Calculations on ScNiC2 [P4/nmm] with optB88-vdW yield an average DOS within approximately ±0.2 eV of the Fermi level of 0.431 states/eV per atom.

Calculations on NbLi5O5 [No. 12] with CAM-B3LYP yield a mean atomic volume of 9.6 A^3/atom.